Simulation summary

crystal & space group & theory & remark & result \\
\hline
ScGeTe & P4/nmm, No. 129 & r2SCAN, intrinsic part, bands filled at 300 K & - & spin Hall conductivity in r2SCAN 106 ħ/e S/cm; spin Hall conductivity in r2SCAN with the spin along its own flow 259 ħ/e S/cm \\
Sc$_{2}$BiTe (scandium bismuth telluride) & P$\bar{6}$m2, No. 187 & r2SCAN, intrinsic part, bands filled at 300 K & - & spin Hall conductivity in r2SCAN -114 ħ/e S/cm; spin Hall conductivity in r2SCAN with the spin along its own flow 72 ħ/e S/cm \\
intermetallic PaUTi & P$\bar{6}$m2, No. 187 & r2SCAN, intrinsic part, bands filled at 300 K & - & spin Hall conductivity in r2SCAN 97 ħ/e S/cm; spin Hall conductivity in r2SCAN with the spin along its own flow 347 ħ/e S/cm \\
intermetallic Li$_{3}$NiIr$_{5}$Zn & Cm, No. 8 & r2SCAN, intrinsic part, bands filled at 300 K & - & spin Hall conductivity in r2SCAN 141 ħ/e S/cm; spin Hall conductivity in r2SCAN with the spin along its own flow 371 ħ/e S/cm \\
Ta$_{6}$C$_{3}$N & R$\bar{3}$, No. 148 & r2SCAN, intrinsic part, bands filled at 300 K & - & spin Hall conductivity in r2SCAN -766 ħ/e S/cm; spin Hall conductivity in r2SCAN with the spin along its own flow 292 ħ/e S/cm \\
intermetallic KPtBi & P2$_{1}$3, No. 198 & r2SCAN, intrinsic part, bands filled at 300 K & - & spin Hall conductivity in r2SCAN 278 ħ/e S/cm; spin Hall conductivity in r2SCAN with the spin along its own flow 32 ħ/e S/cm \\
intermetallic Pt$_{5}$InBi & P4/mmm, No. 123 & r2SCAN, intrinsic part, bands filled at 300 K & - & spin Hall conductivity in r2SCAN 28 ħ/e S/cm; spin Hall conductivity in r2SCAN with the spin along its own flow 25 ħ/e S/cm \\
Hf$_{3}$NH$_{3}$ & R3m, No. 160 & r2SCAN, intrinsic part, bands filled at 300 K & - & spin Hall conductivity in r2SCAN -692 ħ/e S/cm; spin Hall conductivity in r2SCAN with the spin along its own flow 200 ħ/e S/cm \\
Rh$_{4}$Pd$_{4}$Ge (rhodium palladium germanide) & I4/mmm, No. 139 & r2SCAN, intrinsic part, bands filled at 300 K & - & spin Hall conductivity in r2SCAN 1279 ħ/e S/cm; spin Hall conductivity in r2SCAN with the spin along its own flow 311 ħ/e S/cm \\
Ir3SbTe2 & P-3m1 & r2SCAN, intrinsic part, bands filled at 300 K & - & spin Hall conductivity in r2SCAN 882 ħ/e S/cm; spin Hall conductivity in r2SCAN with the spin along its own flow 239 ħ/e S/cm \\
Ta$_{16}$B$_{15}$ (tantalum boride) & Cmm2, No. 35 & r2SCAN, intrinsic part, bands filled at 300 K & - & spin Hall conductivity in r2SCAN -1414 ħ/e S/cm; spin Hall conductivity in r2SCAN with the spin along its own flow 168 ħ/e S/cm \\
Ta$_{4}$O (tantalum oxide) & I4/mmm, No. 139 & r2SCAN, intrinsic part, bands filled at 300 K & - & spin Hall conductivity in r2SCAN -613 ħ/e S/cm; spin Hall conductivity in r2SCAN with the spin along its own flow 68 ħ/e S/cm \\
intermetallic CdBi$_{2}$ & Pa$\bar{3}$, No. 205 & r2SCAN, intrinsic part, bands filled at 300 K & - & spin Hall conductivity in r2SCAN 859 ħ/e S/cm \\
intermetallic NaAg$_{2}$Tl & Pmma, No. 51 & r2SCAN, intrinsic part, bands filled at 300 K & - & spin Hall conductivity in r2SCAN 262 ħ/e S/cm; spin Hall conductivity in r2SCAN with the spin along its own flow 288 ħ/e S/cm \\
PtIr2O6 & P42/mnm & r2SCAN, intrinsic part, bands filled at 300 K & - & spin Hall conductivity in r2SCAN 67 ħ/e S/cm; spin Hall conductivity in r2SCAN with the spin along its own flow 91 ħ/e S/cm \\
Hf$_{4}$NiSi (hafnium nickel silicide) & P4/mcc, No. 124 & r2SCAN, intrinsic part, bands filled at 300 K & without its moments & spin Hall conductivity in r2SCAN -406 ħ/e S/cm; spin Hall conductivity in r2SCAN with the spin along its own flow 79 ħ/e S/cm \\